Calculated properties

| formula | space group | system | method | remark | result |
|---|---|---|---|---|---|
| tetragonal Ag1 Bi1 K2 Sb2 | P-4m2 | Bi-site Pb, 1/4 substitution | r2SCAN+D3(BJ) | doubtful | density of states N(E) averaged over approximately EF ± 0.4 eV 0.213 states/eV per atom |
| ThCoSi3 | I4mm | neutral Th-on-Co antisite, 25-atom cell | DFT (PBEsol) | - | density of states N(E) averaged over approximately EF ± 0.4 eV 0.557 states/eV per atom |
| cubic Mo1 Nb1 Ru1 Ti1 | F-43m | neutral Ti on the Mo site, 32 atoms per supercell | DFT (PBEsol) | - | density of states N(E) averaged over approximately EF ± 0.4 eV 0.729 states/eV per atom |
| Nb2CSn MAX phase | P6_3/mmc | neutral C on the Sn site, 32 atoms per supercell | DFT (r2SCAN) | - | density of states N(E) averaged over approximately EF ± 0.4 eV 0.440 states/eV per atom |
| orthorhombic Ba1 Ge5 | Imma | Ge-site As (site 1 of 3), 5% As substitution | DFT (PBEsol) | - | density of states N(E) averaged over approximately EF ± 0.4 eV 0.297 states/eV per atom |
| FeB-type TiSi | Pnma | - | DFT (PBE) | - | density of states N(E) averaged over approximately EF ± 0.4 eV 0.386 states/eV per atom |
| tetragonal Ge2 Ru2 Th1 | I4/mmm | Ge-site Si, 1/10 substitution | DFT (r2SCAN) | - | density of states N(E) averaged over approximately EF ± 0.4 eV 0.433 states/eV per atom |
| trigonal Cr1 Hf1 N3 Zr1 | P3m1 | neutral N vacancy (next to 3 Cr and 3 Hf), 36 atoms per supercell | DFT (PBE) | - | density of states N(E) averaged over approximately EF ± 0.4 eV 0.316 states/eV per atom; spin polarization near EF -6.02 %; M_tot per cell 1.089 μB; max. atomic spin moment ms 1.893 μB |
| orthorhombic Ca1 Cu4 Li1 | Cmmm | +0.5% in-plane biaxial strain, (100)-oriented (hexagonal parent {11-20}) | DFT (PBE) | - | density of states N(E) averaged over approximately EF ± 0.4 eV 0.393 states/eV per atom |
| Al1 I2 Pd5 | - | I-site S in a sheet, 1/8 substitution | DFT (PBEsol) | doubtful | density of states N(E) averaged over approximately EF ± 0.4 eV 0.457 states/eV per atom |
| cubic Li | Im-3m | neutral interstitial Li, 32 atoms per supercell | DFT (PBE) | - | density of states N(E) averaged over approximately EF ± 0.4 eV 0.470 states/eV per atom |
| hexagonal Ga1 Se1 | P6_3/mmc | - | AM05 | - | density of states N(E) averaged over approximately EF ± 0.4 eV 0.292 states/eV per atom |
| hexagonal Ge3 Ti5 | P6_3/mcm | Ti-site vanadium (8-fold site), 5% V substitution | DFT (PBEsol) | - | density of states N(E) averaged over approximately EF ± 0.4 eV 0.725 states/eV per atom |
| orthorhombic Al1 O4 V2 | Imma | vanadium-site Ti (6-fold site), 1/8 substitution | AM05 | - | density of states N(E) averaged over approximately EF ± 0.4 eV 0.529 states/eV per atom; spin polarization near EF 81.42 %; M_tot per cell 18.81 μB; max. atomic spin moment ms 2.310 μB |
| tetragonal Al1 Zn2 Zr1 | P4/mmm | Al-site Cd, 12.5% Cd substitution | DFT (PBEsol) | - | density of states N(E) averaged over approximately EF ± 0.4 eV 0.386 states/eV per atom |
| trigonal ordered MoSSe0.25Te0.75 | P3m1 | - | DFT (LDA) | - | density of states N(E) averaged over approximately EF ± 0.4 eV 0.078 states/eV per atom |